compound  symmetry  case  functional  remark  result
decomposition of Si2H6* to SiH3SiH2* + H* over Ni/Si-terminated NiSi(111) in the presence of coadsorbed CH2CHCH2 (1.7 nm⁻²)  -  cell cross-section 1.16 nm^2  rev-vdW-DF2  this method missed its lab check on clean surfaces' barriers; an adsorbed state may be short-lived; it may split as it lands  Ea from the adsorbed reactant 0.06 eV
4H-SiC  -  Ga-Mg pair (Ga_{Si}–Mg_{Si}), 4H polytype, charge 0, Cs symmetry, atom: the defect's Mg, with 4 C as neighbours  r²SCAN  -  on-site IFC along the stiffest principal axis (rest of the lattice fixed) 12.1 eV/Å²; on-site IFC (intermediate axis, other atoms fixed) 10.6 eV/Å²; on-site force constant along the softest direction (all other atoms fixed) 7.54 eV/Å²
restructured bare (001) surface of monoclinic ZrO2 following uptake of 8.4 HF per nm²  -  1.07 nm^2 surface supercell  r²SCAN+rVV10  a rebuilt layer, which a real surface needn't reach; from a provisional projection  baseline mean ICOHP per surviving O–Zr back bond, prior to modification, surface O that goes on to bond 1 added H -6.65 eV; back-bond strength as mean ICOHP after modification, intact O–Zr bonds of surface O bonded to 1 added H -4.42 eV
α-quartz SiO2  P3_221, No. 154  Zr-O pair (Zr_{Si}–O_{i}), total magnetic moment 2 μB for q = +2 and 1 μB for q = +1  HISS  it has rearranged away from the named sites; one vibration describes it poorly; such barriers missed their lab check, and real ones can be far lower  classical activation energy for hole capture at charge +1, from the CC diagram 0.25 eV
HfZrO4  Pc  Au on Hf's site, net spin 0 μB at charge +1 and 1 μB at charge 0  HISS  -  ΔQ (+1/0) 4.58 amu^½ Å; largest atom displacement on changing charge state, +1/0 0.56 angstrom
diamond-cubic Ge  Fd-3m, No. 227  Si-H pair (Si_{Ge}–H_{i}), at the measured lattice, charge 0, spin 1/2, about C3v symmetry, nucleus: Ge with 1 H at 1.74 Å and 3 Ge at 2.41 to 2.42 Å, with the most spin  r²SCAN on HSE06 geometries  this charge is never the stable one; probably depends on the cell's size; the isotropic part lacks core polarization  ⁷³Ge isotropic HF parameter a -62.5 MHz; b(⁷³Ge) (hyperfine tensor with A∥ = a + 2b) -11.9 MHz
Ru_Al substitutional defect at the coincidence-site interface of NiAl(110) and Ta-terminated WC-structured TaN(0001)  -  1 solute per 1.51 nm², 13:20 surface unit cell match, twist angle 16.1°, TaN strain 1.5% and -0.6%  r²SCAN  this method missed its lab check; an idealized interface, with no sites tried inside the TaN; the host has moments that may be an artifact; the conductor would break within itself first  solute-induced change in the work of separation per solute atom in the Rice-Wang model, solute on the TaN side after fracture (negative = embrittling) 1.68 eV; ΔW_sep (solute on the TaN fracture surface) 0.18 J m-2
crystalline InAlP2 (P-4m2) with 6.8×10²⁰ cm⁻³ of Si impurities at 6.25% Al-site occupancy  -  ordered alloy, neutral dopants in a periodic supercell, undoped r2SCAN lattice parameters, without SOC  TASK on r²SCAN geometries  the same calculation in HSE06 missed its lab check; the band edge that is followed isn't the host's outermost in this method  theoretical change in the gap between the host-like VBM and CBM on doping -0.051 eV